Computed values

With DFT (r2SCAN), we obtain for Sr₂AuBiO₆ (C2/m, no. 12) (biaxially strained by +1.6% in the (010) plane) a lattice constant a of 11.55 Å, a lattice constant b of 5.504 Å, a lattice constant c of 5.237 Å, a density of 7.306 g/cm³, a mean distance to the nearest neighbour of 2.104 Å and a shortest distance from Bi to its first shell of neighbours of 2.050 Å. With PET-OMAD-S (machine-learned potential), we obtain for Ba₃SrCl₄Br₄ (I4mm, no. 107) a bulk modulus of 31 GPa. With r2SCAN+SOC, we obtain for Sr₄Zn (I4/m, no. 87) a calculated band gap of 0.00 eV. With DFT (r2SCAN), we obtain for LaAuGa₂ (R3̄m, no. 166) (biaxially strained by +3% in the (0001) plane) a volume of 22.9 Å³/atom. With BEEF-vdW, we obtain for Cd₂Hg₂ZnSe₅ (R3m, no. 160) (remark: without LO-TO splitting) a top optical phonon of 204 cm-1. With r2SCAN+rVV10, we obtain for RuCoAl2 (Fm-3m) a volume of 12.3 Å³/atom. Calculations on Al3GaSb2Bi2 (Fmm2) (-1% uniaxial strain along [010]) with DFT (r2SCAN) yield a lowest optical phonon at the zone centre (negative if imaginary) of 53.70 cm⁻¹. With optB86b-vdW, we obtain for Sr₅Bi₂O₂ (P4/mmm, no. 123) a mean electron mass of 0.17 m_e.